Simulation summary

C6H4AgN5 (space group P-1)
functional: r2SCAN+rVV10
hole density of states mass: 6.9 m_e
effective density of valence states at 300 K: 4.5e+20 per cm³
distance to the next valence band: 0.00 eV

LuSeAt (space group Pmmn)
functional: r2SCAN+rVV10
hole density of states mass: 0.61 m_e
effective density of valence states at 300 K: 1.2e+19 per cm³
distance to the next valence band: 0.16 eV

ZnSnGe2Cl8 (space group P-1)
functional: r2SCAN+rVV10
hole density of states mass: 4.1 m_e
effective density of valence states at 300 K: 2.1e+20 per cm³
distance to the next valence band: 0.29 eV

RbPCl4 (space group C2/m)
functional: r2SCAN+rVV10
hole density of states mass: 4.5 m_e
effective density of valence states at 300 K: 2.4e+20 per cm³
distance to the next valence band: 0.10 eV

TlIrCl6 (space group C2)
functional: r2SCAN+rVV10
hole density of states mass: 4.6 m_e
effective density of valence states at 300 K: 2.5e+20 per cm³
distance to the next valence band: 0.17 eV

NiPSe3 (space group C2/m)
functional: r2SCAN+rVV10
hole density of states mass: 3.3 m_e
effective density of valence states at 300 K: 1.5e+20 per cm³
distance to the next valence band of its spin: 0.00 eV

BiSb3Te3S3 (space group Cm)
functional: r2SCAN+rVV10
hole density of states mass: 0.23 m_e
effective density of valence states at 300 K: 2.8e+18 per cm³
distance to the next valence band: 0.92 eV

LuSeI (space group Pmmn)
functional: r2SCAN+rVV10
hole density of states mass: 0.81 m_e
effective density of valence states at 300 K: 1.8e+19 per cm³
distance to the next valence band: 0.04 eV